1. m-hafnium(IV) oxide, erbium replacing hafnium: r2SCAN meta-GGA distance from the Er atom to its nearest neighbour, O (charge 0) 2.14 Å, displacement of the Er atom from the lattice site (charge 0) 0.11 Å
2. corundum (aluminum(III) oxide), erbium replacing aluminum: HSE06 hybrid DFT distance from the Er atom to its nearest neighbour, O (charge +1) 2.06 Å, displacement of the Er atom from the lattice site (charge +1) 0.33 Å, distance from the Er atom to its nearest neighbour, O (charge 0) 2.05 Å, displacement of the Er atom from the lattice site (charge 0) 0.30 Å
3. A-lanthanum sesquioxide, erbium replacing lanthanum: HSE06 hybrid DFT (remark: this charge state isn't settled) distance from the Er atom to its nearest neighbour, O (charge -2) 2.18 Å, displacement of the Er atom from the lattice site (charge -2) 0.12 Å
4. cubic Y2O3 (space group Ia-3), Er on Y's site, on the 24d site with 6 O neighbours at a mean 2.28 Å: DD-RSH-CAM (remark: this charge state isn't settled) distance from the Er atom to its nearest neighbour, O (charge +2) 2.21 Å, displacement of the Er atom from the lattice site (charge +2) 0.21 Å, distance from the Er atom to its nearest neighbour, O (charge 0) 2.27 Å, displacement of the Er atom from the lattice site (charge 0) 0.00 Å, distance from the Er atom to its nearest neighbour, O (charge -1) 2.25 Å, displacement of the Er atom from the lattice site (charge -1) 0.13 Å
5. rock salt magnesium monoxide, erbium replacing magnesium: r2SCAN meta-GGA distance from the Er atom to its nearest neighbour, O (charge 0) 2.22 Å, displacement of the Er atom from the lattice site (charge 0) 0.06 Å
6. ferroelectric orthorhombic zirconium(IV) oxide, erbium replacing zirconium: r2SCAN meta-GGA distance from the Er atom to its nearest neighbour, O (charge 0) 2.18 Å, displacement of the Er atom from the lattice site (charge 0) 0.09 Å
7. yttrium aluminum garnet (Y3Al5O12), erbium replacing yttrium: HSE06 hybrid DFT (remark: this charge state isn't settled) distance from the Er atom to its nearest neighbour, O (charge +2) 2.26 Å, displacement of the Er atom from the lattice site (charge +2) 0.24 Å, distance from the Er atom to its nearest neighbour, O (charge 0) 2.32 Å, displacement of the Er atom from the lattice site (charge 0) 0.00 Å
8. HfZrO4 (space group P-1), Er on Zr's site, an ordered alloy: HSE06 hybrid DFT distance from the Er atom to its nearest neighbour, O (charge +1) 2.17 Å, displacement of the Er atom from the lattice site (charge +1) 0.20 Å, distance from the Er atom to its nearest neighbour, O (charge -1) 2.18 Å, displacement of the Er atom from the lattice site (charge -1) 0.04 Å